Calculated properties

Formula	Space group	Functional	Result
NaLiTe	Pnma	r²SCAN+rVV10	effective electron mass in the a direction 0.24 m_0; electron effective mass m$_{e}$* along the c direction 0.25 m_0; electron effective mass along [010] 0.25 m_0
Ba3 Ca1 Ir1 O6	R-3c, no. 167	r²SCAN	effective mass of electrons in the (001) plane 4.7 m_0; electron effective mass m$_{e}$* along the c direction 7.5 m_0
C11H12AgBrN2	P-1	r²SCAN+rVV10	electron effective mass along a direction 5° from [100] 2.9 m_0; electron effective mass in a direction tilted 4 degrees from the perpendicular to the ab plane 16 m_0; electron m* at 19° relative to [1−10] 22 m_0
Se3 Sn1 Ti1	Pnma, no. 62	r²SCAN+rVV10	electron effective mass along [010] 0.37 m_0; effective electron mass in the a direction 3.3 m_0; electron effective mass m$_{e}$* along the c direction 9.2 m_0
Ge1 Nb1 Rb1 S5	P-1, no. 2	r²SCAN+rVV10	electron effective mass along a direction 4° from [100] 0.21 m_0; effective electron mass at 17° to the b* axis 1.4 m_0
As2 Cd1 F13 H1	P2$_{1}$/c, no. 14	r²SCAN	electron effective mass in a direction tilted 17 degrees from the perpendicular to the ab plane 0.69 m_0; electron effective mass along a direction 17° from [100] 0.74 m_0; electron effective mass along [010] 0.78 m_0
Cu3 La8 O16	P1, no. 1	r²SCAN	electron effective mass m$_{e}$* at 3° from c 1.6 m_0; effective electron mass along a direction 28° from [010] 2.2 m_0; electron effective mass m* along a direction tilted 10° from the reciprocal axis a* 13 m_0
molybdenum tribromide	P6$_{3}$/mcm, no. 193	r²SCAN+U+rVV10	effective mass of electrons in the (001) plane 4.1 m_0; electron effective mass m$_{e}$* along the c direction 1.0 m_0
wurtz-stannite Cu$_{2}$CdSiS$_{4}$	-	r²SCAN	effective electron mass in the a direction 0.21 m_0; electron effective mass m$_{e}$* along the c direction 0.23 m_0; electron effective mass along [010] 0.31 m_0
K2Cu2NiF6	C2/m	r²SCAN+U	electron effective mass along a direction 14° from [100] 0.65 m_0; electron effective mass along [010] 0.72 m_0; electron effective mass in a direction tilted 14 degrees from the perpendicular to the ab plane 0.88 m_0
Ca3 Cu2 Ni1 O16 P4	P2$_{1}$, no. 4	r²SCAN+U	electron effective mass along [010] 3.6 m_0
2H-barium manganite	P6$_{3}$/mmc, no. 194	r²SCAN+U	effective mass of electrons in the (001) plane 2.2 m_0; electron effective mass m$_{e}$* along the c direction 1.1 m_0
PtBrCl3	Cc	r²SCAN+rVV10	electron effective mass in a direction tilted 18 degrees from the perpendicular to the ab plane 1.8 m_0; electron effective mass along a direction 18° from [100] 5.3 m_0; electron effective mass along [010] 8.0 m_0
uranyl selenite	P2$_{1}$/m, no. 11	r²SCAN+rVV10	effective electron mass in the a direction 20 m_0; electron effective mass along [010] 43 m_0
barium calcium tungstate	I4/m, no. 87	r²SCAN	effective mass of electrons in the (001) plane 1.0 m_0; electron effective mass m$_{e}$* along the c direction 0.71 m_0
Al2 As2 Ca1	R-3m, no. 166	r²SCAN	effective mass of electrons in the (001) plane 0.25 m_0; electron effective mass m$_{e}$* along the c direction 1.5 m_0